Simulation summary

DFT-r2SCAN predicts that CuCrZrS4 [Cm] has a rms displacement at 298 K (Cu, a) of 0.084 Å, a rms displacement at 298 K (Cu, b) of 0.144 Å, a rms displacement at 298 K (Cu, c) of 0.135 Å, a rms displacement at 298 K (Cr, a) of 0.080 Å, a rms displacement at 298 K (Cr, b) of 0.081 Å and a rms displacement at 298 K (Cr, c) of 0.084 Å.
DFT-r2SCAN predicts that orthorhombic Nb₇B₆C₃ [Cmmm] has a rms displacement at 298 K (Nb, a) of 0.048 Å, a rms displacement at 298 K (Nb, b) of 0.049 Å, a rms displacement at 298 K (Nb, c) of 0.049 Å, a rms displacement at 298 K (B, a) of 0.057 Å, a rms displacement at 298 K (B, b) of 0.063 Å and a rms displacement at 298 K (B, c) of 0.060 Å.